formula & system & functional & remark & result \\
\hline
the aqueous cleavage of the Al-N bond of Al(OH)F(H2O)-NHAl(OH)2(H2O) (a cluster model of AlN) by acid hydrolysis with H3O⁺ & 3 further explicit waters, etchant at 1 mol/L, hydrolysis & ωB97M-V/SMD//B3LYP-D4 & this method missed its lab check; the metal has fewer neighbors than in many solids, so may react far more easily than its film; the metal may hold too few waters; ωB97M-V's barriers on metals are below measured ones; forms with a further bridge, which can be much lower, were left out & gas-phase electronic part of the Gibbs energy barrier at 25 °C 99.8 kJ/mol; continuum solvation part of the Gibbs energy barrier at 25 °C -22.7 kJ/mol; zero-point part of the Gibbs energy barrier at 25 °C -5.8 kJ/mol; thermal enthalpy part of the Gibbs energy barrier at 25 °C -3.0 kJ/mol; entropic (-TΔS) part of the Gibbs energy barrier at 25 °C 5.1 kJ/mol \\
attack by the O atom of aqueous NH$_{2}$OH on TiO$_{2}$ (modeled by the Ti(OH)$_{3}$-OTi(OH)$_{3}$ cluster) with rupture of the Ti–O bond & 3 further explicit waters, etchant at 1 mol/L, a path on which the metal first binds the new group & ωB97M-V/SMD//B3LYP-D4 & this method missed its lab check; the metal has fewer neighbors than in many solids, so may react far more easily than its film; the metal may hold too few waters; ωB97M-V's barriers on metals are below measured ones; forms with a further bridge, which can be much lower, were left out & gas-phase electronic part of the Gibbs energy barrier at 25 °C 119.6 kJ/mol; continuum solvation part of the Gibbs energy barrier at 25 °C -82.9 kJ/mol; zero-point part of the Gibbs energy barrier at 25 °C 3.5 kJ/mol; thermal enthalpy part of the Gibbs energy barrier at 25 °C -1.9 kJ/mol; entropic (-TΔS) part of the Gibbs energy barrier at 25 °C 2.3 kJ/mol \\
the aqueous cleavage of the Si-O bond of SiF3-OSiH3 (a cluster model of SiO2) by water & 1 further explicit water, in pure water, associative path & ωB97M-V/SMD//B3LYP-D4 & this method missed its lab check & gas-phase electronic part of the Gibbs energy barrier at 25 °C 59.6 kJ/mol; continuum solvation part of the Gibbs energy barrier at 25 °C -59.6 kJ/mol; zero-point part of the Gibbs energy barrier at 25 °C 9.7 kJ/mol; thermal enthalpy part of the Gibbs energy barrier at 25 °C -6.8 kJ/mol; entropic (-TΔS) part of the Gibbs energy barrier at 25 °C 50.3 kJ/mol \\
Si–N bond-breaking reaction of Si(NHSiH$_{3}$)$_{2}$(NH$_{2}$)-NHSiH$_{3}$ (a cluster representing silicon nitride) with HF and HCl in water & 3 further explicit waters, etchant at 1 mol/L, its parts already together, associative path & ωB97M-V/SMD//B3LYP-D4 & this method missed its lab check; ωB97M-V's Si-N barriers are far below those from measured etch rates & gas-phase electronic part of the Gibbs energy barrier at 25 °C 41.2 kJ/mol; continuum solvation part of the Gibbs energy barrier at 25 °C -1.1 kJ/mol; zero-point part of the Gibbs energy barrier at 25 °C -10.2 kJ/mol; thermal enthalpy part of the Gibbs energy barrier at 25 °C 2.9 kJ/mol; entropic (-TΔS) part of the Gibbs energy barrier at 25 °C -7.2 kJ/mol \\
the aqueous cleavage of the Si-O bond of Si(NH2)(OH)2-OSiH3 (a cluster model of silicon oxynitride) by H2PO4⁻ & 3 further explicit waters, etchant at 1 mol/L, associative path & ωB97M-V/SMD//B3LYP-D4 & this method missed its lab check; probably overstates the barrier, as another protonated group would leave first & gas-phase electronic part of the Gibbs energy barrier at 25 °C 105.4 kJ/mol; continuum solvation part of the Gibbs energy barrier at 25 °C -30.2 kJ/mol; zero-point part of the Gibbs energy barrier at 25 °C -4.9 kJ/mol; thermal enthalpy part of the Gibbs energy barrier at 25 °C -2.1 kJ/mol; entropic (-TΔS) part of the Gibbs energy barrier at 25 °C 6.2 kJ/mol \\
Si-H bond breaking of SiH$_{2}$(GeH$_{3}$)-H, modeling SiGe, by water with the help of H$_{3}$PO$_{4}$ in aqueous medium & 3 further explicit waters, etchant at 1 mol/L, direct path with no adduct & ωB97M-V/SMD//B3LYP-D4 & this method missed its lab check & gas-phase electronic part of the Gibbs energy barrier at 25 °C 91.4 kJ/mol; continuum solvation part of the Gibbs energy barrier at 25 °C -4.2 kJ/mol; zero-point part of the Gibbs energy barrier at 25 °C -0.4 kJ/mol; thermal enthalpy part of the Gibbs energy barrier at 25 °C -1.7 kJ/mol; entropic (-TΔS) part of the Gibbs energy barrier at 25 °C 53.0 kJ/mol \\
Hf-O bond breaking by HF$_{2}$⁻(aq) in HfO$_{2}$ modeled as a Hf(OH)$_{3}$-OHf(OH)$_{3}$ cluster & 6 further explicit waters, etchant at 1 mol/L, a path on which the metal first binds the new group & ωB97M-V/SMD//B3LYP-D4 & this method missed its lab check; the metal has fewer neighbors than in many solids, so may react far more easily than its film; the metal may hold too few waters; ωB97M-V's barriers on metals are below measured ones; forms with a further bridge, which can be much lower, were left out & gas-phase electronic part of the Gibbs energy barrier at 25 °C 65.8 kJ/mol; continuum solvation part of the Gibbs energy barrier at 25 °C -5.9 kJ/mol; zero-point part of the Gibbs energy barrier at 25 °C -5.5 kJ/mol; thermal enthalpy part of the Gibbs energy barrier at 25 °C -0.2 kJ/mol; entropic (-TΔS) part of the Gibbs energy barrier at 25 °C 1.5 kJ/mol \\
HF-mediated Cd–S bond scission in the CdS model cluster Cd(OH)(H$_{2}$O)$_{2}$-SH in water & 3 further explicit waters, etchant at 1 mol/L, a path on which the metal first binds the new group & ωB97M-V/SMD//B3LYP-D4 & this method missed its lab check; the metal has fewer neighbors than in many solids, so may react far more easily than its film; the metal may hold too few waters; ωB97M-V's barriers on metals are below measured ones & gas-phase electronic part of the Gibbs energy barrier at 25 °C 37.0 kJ/mol; continuum solvation part of the Gibbs energy barrier at 25 °C 18.5 kJ/mol; zero-point part of the Gibbs energy barrier at 25 °C 3.4 kJ/mol; thermal enthalpy part of the Gibbs energy barrier at 25 °C -6.7 kJ/mol; entropic (-TΔS) part of the Gibbs energy barrier at 25 °C 11.8 kJ/mol \\
aqueous cleavage of the Si-N bond of SiCl(OH)2-NHSiH3 (a cluster model of nitride with leftover Cl) by HF with H3PO4 & 3 further explicit waters, etchant at 1 mol/L, its parts already together, associative path & ωB97M-V/SMD//B3LYP-D4 & this method missed its lab check; ωB97M-V's Si-N barriers are far below those from measured etch rates & gas-phase electronic part of the Gibbs energy barrier at 25 °C -63.8 kJ/mol; continuum solvation part of the Gibbs energy barrier at 25 °C 39.2 kJ/mol; zero-point part of the Gibbs energy barrier at 25 °C 14.8 kJ/mol; thermal enthalpy part of the Gibbs energy barrier at 25 °C -2.1 kJ/mol; entropic (-TΔS) part of the Gibbs energy barrier at 25 °C 59.5 kJ/mol \\
H$_{2}$SO$_{5}$-induced Si–C bond oxidation in aqueous medium for a cluster mimicking low-k SiOC:H (Si(OH)$_{2}$F-CH$_{3}$) & 3 further explicit waters, etchant at 1 mol/L, its parts already together, multistep oxidation & ωB97M-V/SMD//B3LYP-D4 & this method missed its lab check; probably too high, as this functional overestimates saddles with a long O-O bond & gas-phase electronic part of the Gibbs energy barrier at 25 °C -1.5 kJ/mol; continuum solvation part of the Gibbs energy barrier at 25 °C 92.7 kJ/mol; zero-point part of the Gibbs energy barrier at 25 °C 1.4 kJ/mol; thermal enthalpy part of the Gibbs energy barrier at 25 °C -1.9 kJ/mol; entropic (-TΔS) part of the Gibbs energy barrier at 25 °C 56.3 kJ/mol \\
the aqueous cleavage of the Ge-O bond of Ge(GeH3)3-OH (a cluster model of germanium) by OH⁻ & 3 further explicit waters, etchant at 1 mol/L, associative path & ωB97M-V/SMD//B3LYP-D4 & this method missed its lab check; rough, as its top isn't a saddle & gas-phase electronic part of the Gibbs energy barrier at 25 °C -56.2 kJ/mol; continuum solvation part of the Gibbs energy barrier at 25 °C 27.3 kJ/mol; zero-point part of the Gibbs energy barrier at 25 °C 8.8 kJ/mol; thermal enthalpy part of the Gibbs energy barrier at 25 °C -1.6 kJ/mol; entropic (-TΔS) part of the Gibbs energy barrier at 25 °C 58.2 kJ/mol \\
H$_{3}$O⁺-mediated Sn–O bond hydrolysis in Sn(OH)$_{3}$–OSn(OH)$_{3}$ (SnO$_{2}$ cluster model) in aqueous solution & 4 further explicit waters, etchant at 1 mol/L, hydrolysis & ωB97M-V/SMD//B3LYP-D4 & this method missed its lab check; the metal has fewer neighbors than in many solids, so may react far more easily than its film; the metal may hold too few waters; ωB97M-V's barriers on metals are below measured ones; forms with a further bridge, which can be much lower, were left out & gas-phase electronic part of the Gibbs energy barrier at 25 °C 51.7 kJ/mol; continuum solvation part of the Gibbs energy barrier at 25 °C 13.4 kJ/mol; zero-point part of the Gibbs energy barrier at 25 °C -14.2 kJ/mol \\